Computed values

hexagonal copper(II) selenide / r2SCAN / magnetic moment per atom: 0.0 μB per atom